Computed values

formula, space group, system, functional, remark, "initial-state component of the oxygen 1s XPS chemical shift, referenced to the defect-free host [eV]"
alpha-quartz silica, P3_221, "Sn_{Si}–V_{Si} center, charge 0, atom: O with 2 O at 1.44 to 1.48 Å, part of the defect", r2SCAN ΔSCF, such values missed their lab check, 5.00